Calculated properties

- tetragonal Al5 Ir3 Os1 [I4mm, #107]: DFT-r2SCAN density 12.25 g/cm³, ΔE vs. competing phases 51 meV/atom, E_coh per atom 6.13 eV atom⁻¹, density of states at the Fermi level 0.20 per eV per atom
- tetragonal Al2 As1 Bi1 [I4̄2d, #122]: r2SCAN+rVV10 density 5.23 g/cm³, ΔE vs. competing phases 44 meV/atom, E_coh per atom 3.53 eV atom⁻¹